[HSE06] HfO2 [Pca21], vacancy of Hf next to a vacancy of O, charge -3, spin 1/2, on the O site with 3 Hf at a mean 2.10 Å, about C1 symmetry (remark: the electron may be partly the host's own): total spin population on the Hf atoms = 0.63 electrons, total spin population on the O atoms = 0.37 electrons